formula, space group, functional, result
Ca5AuSn4, P4/mmm, DFT (r2SCAN), interband ε2 (0.5 eV) 41; interband ε2 (0.75 eV) 29; interband ε2 (1 eV) 21; interband ε2 (1.25 eV) 22; interband ε2 (1.5 eV) 13; interband ε2 (2 eV) 9.3
LuFe4B, P6/mmm, DFT (r2SCAN), interband ε2 (0.5 eV) 62; interband ε2 (0.75 eV) 42; interband ε2 (1 eV) 41; interband ε2 (1.25 eV) 36; interband ε2 (1.5 eV) 28; interband ε2 (2 eV) 23
Au4 Pd3 Ta1, "C2/m, monoclinic", DFT (r2SCAN), interband ε2 (3 eV) 16; interband ε2 (5 eV) 6.8
Ag1 Al3 La4, "P4/mmm, tetragonal", DFT (r2SCAN), interband ε2 (0.5 eV) 31; interband ε2 (0.75 eV) 39; interband ε2 (1 eV) 33; interband ε2 (1.25 eV) 42; interband ε2 (1.5 eV) 35; interband ε2 (2 eV) 23
Ga2 In2 Sr1, "I4/mmm, tetragonal", DFT (r2SCAN), interband ε2 (3 eV) 17; interband ε2 (5 eV) 4.0
C2 S3 Sc6 Se1, "C2/m, monoclinic", DFT (r2SCAN), interband ε2 (3 eV) 6.3; interband ε2 (5 eV) 8.1
La1 Mg2 Ni2, "C2/m, monoclinic", DFT (r2SCAN), interband ε2 (3 eV) 12; interband ε2 (5 eV) 4.5
Ni2 Sc3, "R-3, rhombohedral", DFT (r2SCAN), interband ε2 (3 eV) 14; interband ε2 (5 eV) 5.7
B1 Ga2 Zr6, "P-62m, hexagonal", DFT (r2SCAN), interband ε2 (0.5 eV) 50; interband ε2 (0.75 eV) 24; interband ε2 (1 eV) 18; interband ε2 (1.25 eV) 26; interband ε2 (1.5 eV) 31; interband ε2 (2 eV) 17
B1 Ba1 Pt2, "Ima2, orthorhombic", DFT (r2SCAN), interband ε2 (0.5 eV) 42; interband ε2 (0.75 eV) 21; interband ε2 (1 eV) 14; interband ε2 (1.25 eV) 23; interband ε2 (1.5 eV) 18; interband ε2 (2 eV) 14
Cu4 Pd1 Yb1, "F-43m, cubic", DFT (r2SCAN), interband ε2 (0.5 eV) 138; interband ε2 (0.75 eV) 48; interband ε2 (1 eV) 42; interband ε2 (1.25 eV) 51; interband ε2 (1.5 eV) 24; interband ε2 (2 eV) 14
Cu1 S3 Y4, "Cmmm, orthorhombic", DFT (r2SCAN), interband ε2 (3 eV) 5.1; interband ε2 (5 eV) 4.6
As3 Au1 Ir4 La2, "P-4m2, tetragonal", DFT (r2SCAN), interband ε2 (3 eV) 15; interband ε2 (5 eV) 8.6
Na1 Sb1 Zn1, "P4/nmm, tetragonal", DFT (r2SCAN), interband ε2 (0.5 eV) 0.33; interband ε2 (0.75 eV) 0.33; interband ε2 (1 eV) 0.38; interband ε2 (1.25 eV) 0.56; interband ε2 (1.5 eV) 0.70; interband ε2 (2 eV) 4.2
B1 Ca1 Co1, "P4/nmm, tetragonal", r²SCAN+rVV10, interband ε2 (3 eV) 5.8; interband ε2 (5 eV) 3.8
La4ScAg5, P4/mmm, DFT (r2SCAN), interband ε2 (0.5 eV) 55; interband ε2 (0.75 eV) 38; interband ε2 (1 eV) 27; interband ε2 (1.25 eV) 18; interband ε2 (1.5 eV) 14; interband ε2 (2 eV) 9.9
CaPtAgGa2, P4/nmm, DFT (r2SCAN), interband ε2 (3 eV) 4.7; interband ε2 (5 eV) 6.2
H1 Pb1 Y1, "P-6m2, hexagonal", DFT (r2SCAN), interband ε2 (3 eV) 19; interband ε2 (5 eV) 8.1
Ge3 In1 La2 Ni4, "P-4m2, tetragonal", DFT (r2SCAN), interband ε2 (3 eV) 9.9; interband ε2 (5 eV) 8.9
Cd1 Cs2 F5, "P4/mmm, tetragonal", DFT (r2SCAN), interband ε2 (3 eV) 0.00; interband ε2 (5 eV) 0.00
Br2 Cl4 Ir1 Rb2, "I4/mmm, tetragonal", r²SCAN+rVV10, interband ε2 (0.5 eV) 0.23; interband ε2 (0.75 eV) 0.03; interband ε2 (1 eV) 0.39; interband ε2 (1.25 eV) 0.83; interband ε2 (1.5 eV) 0.69; interband ε2 (2 eV) 0.42
La3Ni2Ag2Si4, Immm, DFT (r2SCAN), interband ε2 (0.5 eV) 53; interband ε2 (0.75 eV) 36; interband ε2 (1 eV) 23; interband ε2 (1.25 eV) 19; interband ε2 (1.5 eV) 13; interband ε2 (2 eV) 12
fluorite-type LuH2, "Fm-3m, cubic", DFT (r2SCAN), interband ε2 (0.5 eV) 0.00; interband ε2 (0.75 eV) 0.00; interband ε2 (1 eV) 0.00; interband ε2 (1.25 eV) 0.00; interband ε2 (1.5 eV) 0.00; interband ε2 (2 eV) 0.00
Cs2 Mg5 Sn3, "I4/mmm, tetragonal", DFT (r2SCAN), interband ε2 (3 eV) 24; interband ε2 (5 eV) 1.9
BaZnSi, P-6m2, DFT (r2SCAN), interband ε2 (0.5 eV) 3.8; interband ε2 (0.75 eV) 0.22; interband ε2 (1 eV) 7.8; interband ε2 (1.25 eV) 33; interband ε2 (1.5 eV) 21; interband ε2 (2 eV) 9.4
Bi1 Ga2 Sn1, "P2_1/m, monoclinic", r²SCAN+rVV10, interband ε2 (3 eV) 8.6; interband ε2 (5 eV) 3.7
Ag3 Ba1 Ga2, "C2/m, monoclinic", DFT (r2SCAN), interband ε2 (3 eV) 6.7; interband ε2 (5 eV) 5.8
Ag3 Ba2 Bi4 Mg1, "P-4m2, tetragonal", r²SCAN+rVV10, interband ε2 (3 eV) 15; interband ε2 (5 eV) 6.6
CaLa2Mg, P4/mmm, DFT (r2SCAN), interband ε2 (0.5 eV) 56; interband ε2 (0.75 eV) 42; interband ε2 (1 eV) 33; interband ε2 (1.25 eV) 31; interband ε2 (1.5 eV) 28; interband ε2 (2 eV) 14
AgAu2Al2, P-1, DFT (r2SCAN), interband ε2 (0.5 eV) 69; interband ε2 (0.75 eV) 49; interband ε2 (1 eV) 41; interband ε2 (1.25 eV) 33; interband ε2 (1.5 eV) 28; interband ε2 (2 eV) 24
In1 Rh2 Zr2, "P4/mbm, tetragonal", DFT (r2SCAN), interband ε2 (3 eV) 18; interband ε2 (5 eV) 12
As1 P1 Sc2, "P6_3/mmc, hexagonal", DFT (r2SCAN), interband ε2 (3 eV) 14; interband ε2 (5 eV) 8.3